{"formula": "W3Al2Si4", "sg": "C2, No. 5", "xc": "r2SCAN", "magnetic moment [Bohr magnetons per atom]": 0.00}
{"formula": "Rh5Ge3", "sg": "P63/mcm", "case": "(0001) surface, another cut", "xc": "r2SCAN", "surface energy [J/m2]": 1.25}
{"formula": "Hf2Zr6N (10-10)", "sg": "P-3m1, No. 164", "xc": "r2SCAN", "surface energy [J/m2]": 1.92}
{"formula": "Cu2HgSnTe4", "sg": "Pmn21", "xc": "r²SCAN+rVV10", "remark": "without spin-orbit coupling", "computed VBM–CBM gap [eV]": 0.00}
{"formula": "CuHgSiPS2", "sg": "C2221", "xc": "HSE06", "cell volume per atom [Å^3/atom]": 20.2}
{"formula": "Hg3IrBr9", "sg": "P-3, No. 147", "case": "neutral mercury vacancy", "xc": "r²SCAN+rVV10", "vacancy-induced change in total magnetic moment [μB]": 2}
{"formula": "Mn4Ni7Sn6", "sg": "Im-3m, No. 229", "xc": "r2SCAN", "shear modulus [GPa]": 46, "modulus of elasticity [GPa]": 123}
{"formula": "CsHf12B16Sb8", "sg": "P-3m1, No. 164", "xc": "r²SCAN+rVV10", "density ρ [g/cm^3]": 8.81, "energy above the convex hull of competing phases [meV atom⁻¹]": 86, "atomization energy per atom [eV atom⁻¹]": 6.33, "density of states at the Fermi energy [per eV per atom]": 0.22}
{"formula": "RbLaO2", "sg": "R-3m", "xc": "r2SCAN", "shear modulus [GPa]": 37, "modulus of elasticity [GPa]": 94}
{"formula": "LuCdAsSe", "sg": "P3m1, No. 156", "case": "neutral selenium vacancy", "xc": "r²SCAN+rVV10", "vacancy-induced change in total magnetic moment [μB]": 0.00}
{"formula": "InRhO4 (11-1)", "sg": "P21/c, No. 14", "case": "slab: large", "xc": "r2SCAN", "E_ads(H) from r2SCAN [eV]": -2.16}
{"formula": "SrHgCd2GeS6", "sg": "Cc, No. 9", "xc": "HSE06", "computed VBM–CBM gap [eV]": 2.82}
{"formula": "LaAsN2", "sg": "P21/c, No. 14", "case": "germanium on the arsenic site", "xc": "derived from HSE06, and from the study of a defect (r²SCAN, against HSE06's band edges, with one trapped carrier's self-interaction removed)", "energy distance of the dopant acceptor level from the valence or conduction band edge, whichever is closer [eV]": 0.71}
{"formula": "Cd15ZnSe15S17", "sg": "R3", "xc": "r2SCAN", "E_f [eV atom⁻¹]": -0.46}
{"formula": "Bi2OF4 (310)", "sg": "C2/c, No. 15", "xc": "r²SCAN+rVV10", "surface energy [J/m2]": 0.56}
{"formula": "Ca5ZnFe6Te6O36", "sg": "P3, No. 143", "xc": "r²SCAN+U", "cell volume per atom [Å^3/atom]": 12.4}
{"formula": "Y2Si(AsF6)4F6", "sg": "C2/m, No. 12", "xc": "r2SCAN", "E_f [eV atom⁻¹]": -2.87}
{"formula": "Cr7IrTa8O32", "sg": "P1, No. 1", "xc": "r²SCAN+U", "E_f [eV atom⁻¹]": -2.76}
{"formula": "Pb3Ir3O11", "sg": "Pn-3", "xc": "r2SCAN", "magnetic moment [Bohr magnetons per atom]": 0.00}
{"formula": "CsLi2Bi", "sg": "R-3m, No. 166", "xc": "r²SCAN+rVV10", "shear modulus [GPa]": 12, "modulus of elasticity [GPa]": 28}
{"formula": "ZnSbO3F", "sg": "P-1", "xc": "r²SCAN+rVV10", "magnetic moment [Bohr magnetons per atom]": 0.00}
{"formula": "lead molybdenum oxide", "sg": "I41/amd, No. 141", "xc": "r2SCAN", "computed VBM–CBM gap [eV]": 3.22}
{"formula": "L12 TaCo3", "sg": "Pm-3m", "case": "(221) surface", "xc": "r2SCAN", "surface energy [J/m2]": 2.86}
{"formula": "YCu2ScS4", "sg": "P2/m, No. 10", "xc": "DD-r²SCANH with spin-orbit coupling", "DD-r2SCANH minimum direct gap minus fundamental gap [eV]": 0.36}